First-principles data

SrGa5 in P6/mmm, (11-20) surface, 6.8 Å slab by DFT (r2SCAN) => γ_surf 0.58 J/m^2
ZrCoNiSn in F-43m, (110) surface, 11.0 Å slab by DFT-LDA (remark: doubtful: it includes the strain energy of another functional's geometry) => γ_surf 1.74 J/m^2
CoCu2Al8 in C2/m, (001) surface, 5.0 Å film by DFT (PBEsol) => γ_surf 1.21 J/m^2
BaPd2Ga in R-3m, (11-20) surface, 8.8 Å slab by DFT-LDA (remark: doubtful: it includes the strain energy of another functional's geometry) => γ_surf 1.02 J/m^2
Ti3Ta2Ru4Co in P4mm, (110) surface, 6.4 Å slab by hybrid DFT (HSE06) (remark: doubtful: it includes the strain energy of another functional's geometry) => γ_surf 2.45 J/m^2
CaCuBi in F-43m, (110) surface, 7.0 Å film by PET-MAD-S 1.6 (machine-learned potential) => γ_surf 0.81 J/m^2
TiPd3 in I4/mmm, (100) surface, 3.9 Å slab by MACE-MPA-0 (machine-learned potential) => γ_surf 1.55 J/m^2
MnNiN2 in I-42d, (110) surface, 4.5 Å slab by DFT (r2SCAN) => γ_surf 1.53 J/m^2
KMnCl3 in P4/mbm, (100) surface, 6.9 Å film by hybrid DFT (HSE06) (remark: not the ground state) => γ_surf 0.12 J/m^2
MnIr2Al3 in P4/mmm, (101) surface, 11.2 Å film by DFT (PBEsol) => γ_surf 2.74 J/m^2
InAlPSb in Cc, (010) surface, 17.0 Å slab by hybrid DFT (HSE06) => γ_surf 0.62 J/m^2
Sr8Ag in I4/mmm, (001) surface, 4.4 Å slab by hybrid DFT (HSE06) (remark: doubtful: it includes the strain energy of another functional's geometry) => γ_surf 0.34 J/m^2
MnFe3Ni in I4mm, (110) surface, 3.9 Å slab by DFT (PBEsol) (remark: doubtful) => γ_surf 2.57 J/m^2
IrPtGe2 in P2_1/m, (010) surface, 7.4 Å slab by DFT (PBEsol) => γ_surf 1.73 J/m^2
PtAu4Ag4 in I4/mmm, (100) surface, 8.5 Å slab by DFT (r2SCAN) => γ_surf 1.14 J/m^2
NaZnAsO4 in I-4, (100) surface, 7.7 Å film by DFT-LDA (remark: doubtful: it includes the strain energy of another functional's geometry) => γ_surf 0.82 J/m^2
Zn5SeTe4 in I-4m2, (100) surface, 8.5 Å slab by DFT (r2SCAN) => γ_surf 0.32 J/m^2
chrome carbide (Cr3C2) in R-3c, (0001) surface, 9.1 Å slab by hybrid DFT (HSE06) (remark: doubtful: it includes the strain energy of another functional's geometry) => γ_surf 2.66 J/m^2
Sc5AuAl4 in P4/mmm, (110) surface, 4.8 Å slab by HSEsol (remark: doubtful: it includes the strain energy of another functional's geometry) => γ_surf 1.43 J/m^2
Ca2NiCu in R3m, (11-20) surface, 8.1 Å slab by MACE-MPA-0 (machine-learned potential) => γ_surf 0.69 J/m^2
La3NTeSe in P21/m, (010) surface, 4.2 Å film by hybrid DFT (HSE06) (remark: doubtful: it includes the strain energy of another functional's geometry) => γ_surf 0.68 J/m^2
Zr3FeN in Cmcm, (110) surface, 6.2 Å slab by hybrid DFT (HSE06) (remark: doubtful: it includes the strain energy of another functional's geometry) => γ_surf 2.15 J/m^2
Mg2HgZn2Te5 in Imm2, (100) surface, 8.9 Å slab by DFT (PBEsol) => γ_surf 0.30 J/m^2
scandium(III) telluride (Sc2Te3) in Immm, (010) surface, 17.3 Å slab by DFT (r2SCAN) => γ_surf 0.29 J/m^2